First-principles data

| formula | symmetry | theory | result |
|---|---|---|---|
| trigonal CrSbPoO₆ | P-31c, trigonal | r2SCAN+U | me* 0.66 m0 |
| Ca2Bi2O2S3 | C2/m | r²SCAN | effective mass of holes at 15° to the bc-plane normal 0.63 m0; mh* (∥ b) 0.92 m0; effective hole mass along a direction tilted 15° from the c axis 1.7 m0 |
| cubic CaF₂ | Fm-3m, cubic | r2SCAN shifted to the HSE06 gap | E_onset (direct absorption, α = 10/μm) 10.21 eV; 589 nm absorption coefficient due to k-conserving transitions 0.00 per μm; ideal solar cell efficiency η (thickness L = 0.5 μm, direct absorption) 0.0 % |
| monoclinic Ca₂AlNbO₆ | P2₁/c, monoclinic | r²SCAN | Ca-site Vzz -2.02 ×10²¹ V/m²; η of the EFG at Ca 0.59; Ca quadrupolar coupling constant CQ (absolute value) 1.99 MHz; highest-frequency Ca NQR line 0.411 MHz; Al-site Vzz -0.152 ×10²¹ V/m²; η of the EFG at Al 0.65 |
| monoclinic ScPd₄Ag | C2/m, monoclinic | r²SCAN | real permittivity ε′ at 633 nm 4.0; ε″(633 nm) 26 |
| monoclinic V₃WRh₆ | P2₁/m, monoclinic | r²SCAN | dNN(V–Rh) 2.61 Å; closest Rh–Rh contact distance 2.65 Å; dNN(W–Rh) 2.67 Å |
| triclinic CrVO₃ | P1, triclinic | r2SCAN+U | density of states effective mass for electrons 14 m0; effective density of states in the conduction band at 300 K 1.3e+21 cm^-3; gap to the next-higher conduction band in the same spin channel 0.13 eV; effective mass of a hole (m*h) 26 m0; density-of-states mass md* for holes 15 m0; effective density of states in the valence band at 300 K 1.5e+21 cm^-3 |
| K2PdP2 | Cmcm | r2SCAN+SOC | VB spin splitting 0.00 meV; valence-band spin-splitting coefficient α 0.00 eV Å; energy separation of the spin-split conduction bands 0.00 meV; conduction-band spin-splitting coefficient α 0.00 eV Å |